{"compound": "NaSbBr2F2", "space_group": "Cmm2", "method": "HSE06, on the structure from r²SCAN, of the electrons alone, at long wavelengths", "birefringence at the HSE06 level": 0.612, "HSE06 refractive index": 1.788}
{"compound": "K2ZnN12", "space_group": "I-42m", "method": "HSE06, on the structure from r²SCAN, of the electrons alone, at long wavelengths", "birefringence at the HSE06 level": 0.393, "HSE06 refractive index": 1.543}
{"compound": "K2HfB2O6", "space_group": "P21/m", "method": "HSE06, on the structure from r²SCAN, of the electrons alone, at long wavelengths", "birefringence at the HSE06 level": 0.160, "HSE06 refractive index": 1.643}
{"compound": "NiAs-type beryllium selenide", "method": "HSE06, on the structure from r²SCAN, of the electrons alone, at long wavelengths", "birefringence at the HSE06 level": 0.122, "HSE06 refractive index": 3.173}
{"compound": "HT-copper(I) cyanide", "space_group": "R3m", "method": "HSE06, on the structure from r²SCAN, of the electrons alone, at long wavelengths", "birefringence at the HSE06 level": 0.492, "HSE06 refractive index": 1.812, "lab value": "CuCN (phase not stated): refractive index 1.8 (at 589 nm, middle principal value)"}
{"compound": "SrBO2(ClO2)", "space_group": "Cm", "method": "HSE06, on the structure from r²SCAN, of the electrons alone, at long wavelengths", "birefringence at the HSE06 level": 0.179, "HSE06 refractive index": 1.574}
{"compound": "cadmium thiocyanate (Cd(SCN)2)", "space_group": "Pm", "method": "HSE06, on the structure from r²SCAN, of the electrons alone, at long wavelengths", "birefringence at the HSE06 level": 0.453, "HSE06 refractive index": 1.755}
{"compound": "TaBiOF6", "space_group": "P21/m", "method": "HSE06, on the structure from r²SCAN, of the electrons alone, at long wavelengths", "birefringence at the HSE06 level": 0.293, "HSE06 refractive index": 1.716}
{"compound": "NaLuMgCN2F4", "space_group": "Pnma", "method": "HSE06, on the structure from r²SCAN, of the electrons alone, at long wavelengths", "birefringence at the HSE06 level": 0.272, "HSE06 refractive index": 1.534}
{"compound": "AlHgF4", "space_group": "P-1", "method": "HSE06, on the structure from r²SCAN, of the electrons alone, at long wavelengths", "birefringence at the HSE06 level": 0.246, "HSE06 refractive index": 1.571}
{"compound": "calcium squarate (CaC4O4)", "space_group": "C2/m", "method": "HSE06, on the structure from r²SCAN, of the electrons alone, at long wavelengths", "birefringence at the HSE06 level": 0.384, "HSE06 refractive index": 1.693}
{"compound": "K2PbC2O6", "space_group": "R-3m", "method": "HSE06, on the structure from r²SCAN, of the electrons alone, at long wavelengths", "birefringence at the HSE06 level": 0.191, "HSE06 refractive index": 1.683}
{"compound": "Li2ICl", "space_group": "Fd-3m", "method": "HSE06, on the structure from r²SCAN+rVV10, of the electrons alone, at long wavelengths", "birefringence at the HSE06 level": 0.000, "HSE06 refractive index": 1.857}
{"compound": "Hg2Nb2O6Se", "space_group": "I-42d", "method": "HSE06, on the structure from r²SCAN, of the electrons alone, at long wavelengths", "birefringence at the HSE06 level": 0.029, "HSE06 refractive index": 2.443}
{"compound": "Y2CSe", "space_group": "R-3m", "method": "HSE06, on the structure from r²SCAN, of the electrons alone, at long wavelengths", "birefringence at the HSE06 level": 0.278, "HSE06 refractive index": 3.369}
{"compound": "Mg(SCN)2", "space_group": "Pm", "method": "HSE06, on the structure from r²SCAN, of the electrons alone, at long wavelengths", "birefringence at the HSE06 level": 0.542, "HSE06 refractive index": 1.815}